When Mn7Pd9 (space group I4/mmm, tetragonal) is calculated with r²SCAN, with independent particles, the film k at 248 nm is 2.22 and the real part of the film's complex refractive index at 248 nm is 1.27.
When Zr2TaC2 (space group C2/c, monoclinic) is calculated with r²SCAN, with independent particles, the film k at 248 nm is 2.07 and the real part of the film's complex refractive index at 248 nm is 2.39.
We ran r²SCAN+rVV10, with independent particles on BaHgSn (space group P6_3/mmc, hexagonal) and found that its film k at 248 nm is 2.02 and its real part of the film's complex refractive index at 248 nm is 1.66.
When MnVO4 (space group Cmcm, orthorhombic) is calculated with r²SCAN with the gap of HSE06, with independent particles, the film k at 248 nm is 0.37 and the real part of the film's complex refractive index at 248 nm is 2.74.
We ran r²SCAN, with independent particles on NaCr2Te4 (space group P2/m, monoclinic) and found that its film k at 248 nm is 1.60 and its real part of the film's complex refractive index at 248 nm is 1.97.
We ran r²SCAN+U with the gap of HSE06, with independent particles on K2CrO3 (space group Cmc2_1, orthorhombic) and found that its film k at 248 nm is 0.17 and its real part of the film's complex refractive index at 248 nm is 1.72.
We ran r²SCAN+rVV10, with independent particles on PrAsSe (space group P4/nmm) and found that its film k at 248 nm is 1.97 and its real part of the film's complex refractive index at 248 nm is 2.84.
When Ni3ZnB2 (space group C2/m, monoclinic) is calculated with r²SCAN, with independent particles, the film k at 248 nm is 2.06 and the real part of the film's complex refractive index at 248 nm is 2.22.
When Ti2GaN (space group P63/mmc) is calculated with r²SCAN, with independent particles, the film k at 248 nm is 2.44 and the real part of the film's complex refractive index at 248 nm is 2.72.
We ran r²SCAN+U with the gap of HSE06, with independent particles on double perovskite LiLa2MoO6 and found that its film k at 248 nm is 0.80 and its real part of the film's complex refractive index at 248 nm is 2.40.
We ran r²SCAN, with independent particles on V6MnGe (space group P4/mmm) and found that its film k at 248 nm is 3.07 and its real part of the film's complex refractive index at 248 nm is 1.69.
We ran r²SCAN, with independent particles on Sc3ZrN3 (space group I-43m, cubic) and found that its film k at 248 nm is 1.18 and its real part of the film's complex refractive index at 248 nm is 2.20.
We ran r²SCAN+rVV10, with independent particles on Bi4InSe7 (space group P-3m1, trigonal) and found that its film k at 248 nm is 2.49 and its real part of the film's complex refractive index at 248 nm is 0.94.
We ran r²SCAN+rVV10 with the gap of HSE06, with independent particles on cubic GeTe (space group Fm-3m, cubic) and found that its film k at 248 nm is 2.48 and its real part of the film's complex refractive index at 248 nm is 0.33.
When La6IrO12 (space group R-3) is calculated with r²SCAN with the gap of HSE06, with independent particles, the film k at 248 nm is 0.04 and the real part of the film's complex refractive index at 248 nm is 2.15.
When FeTi2(PO4)3 (space group R-3c, rhombohedral) is calculated with r²SCAN+U with the gap of HSE06, with independent particles, the film k at 248 nm is 0.61 and the real part of the film's complex refractive index at 248 nm is 2.08.
When Ca6Fe7V3O24 (space group I-43d, cubic) is calculated with r²SCAN+U with the gap of HSE06, with independent particles, the film k at 248 nm is 0.68 and the real part of the film's complex refractive index at 248 nm is 2.62.
When SrIrAs2 (space group Cmcm, orthorhombic) is calculated with r²SCAN, with independent particles, the film k at 248 nm is 1.70 and the real part of the film's complex refractive index at 248 nm is 2.23.
We ran r²SCAN with the gap of HSE06, with independent particles on perovskite BaUO3 (space group Pnma, orthorhombic) and found that its film k at 248 nm is 0.21 and its real part of the film's complex refractive index at 248 nm is 2.07.
When Cu4AgSn (space group F-43m, cubic) is calculated with r²SCAN, with independent particles, the film k at 248 nm is 1.96 and the real part of the film's complex refractive index at 248 nm is 1.41.
When Pd2CuCd (space group P4/mmm, tetragonal) is calculated with r²SCAN, with independent particles, the film k at 248 nm is 1.81 and the real part of the film's complex refractive index at 248 nm is 1.49.
We ran r²SCAN, with independent particles on VOs (space group Pm-3m) and found that its film k at 248 nm is 3.77 and its real part of the film's complex refractive index at 248 nm is 1.73.
When TiFe (space group Pm-3m) is calculated with r²SCAN, with independent particles, the film k at 248 nm is 3.88 and the real part of the film's complex refractive index at 248 nm is 1.36.
When Ba2GeTe2S2 (space group P2_1/m, monoclinic) is calculated with r²SCAN+rVV10 with the gap of HSE06, with independent particles, the film k at 248 nm is 1.32 and the real part of the film's complex refractive index at 248 nm is 3.03.
We ran r²SCAN, with independent particles on Zr6ZnBi2 (space group P-62m, hexagonal) and found that its film k at 248 nm is 2.15 and its real part of the film's complex refractive index at 248 nm is 2.03.
When NaAu3O4 (space group Pm-3n, cubic) is calculated with r²SCAN, with independent particles, the film k at 248 nm is 1.72 and the real part of the film's complex refractive index at 248 nm is 1.89.
When V3Re (space group Fm-3m, cubic) is calculated with r²SCAN, with independent particles, the film k at 248 nm is 3.82 and the real part of the film's complex refractive index at 248 nm is 1.95.
When NiIrSbO6 (space group P4_2nm, tetragonal) is calculated with r²SCAN+U with the gap of HSE06, with independent particles, the film k at 248 nm is 0.60 and the real part of the film's complex refractive index at 248 nm is 2.23.
We ran r²SCAN+rVV10, with independent particles on CaHgSn (space group P63mc) and found that its film k at 248 nm is 2.36 and its real part of the film's complex refractive index at 248 nm is 1.08.
We ran r²SCAN, with independent particles on YHf3N4 (space group R-3m, rhombohedral) and found that its film k at 248 nm is 0.72 and its real part of the film's complex refractive index at 248 nm is 2.44.
When Sr3Fe2MoO9 (space group C2/m, monoclinic) is calculated with r²SCAN with the gap of HSE06, with independent particles, the film k at 248 nm is 1.29 and the real part of the film's complex refractive index at 248 nm is 3.13.
We ran r²SCAN, with independent particles on V4FeGa (space group C2/m, monoclinic) and found that its film k at 248 nm is 2.78 and its real part of the film's complex refractive index at 248 nm is 1.48.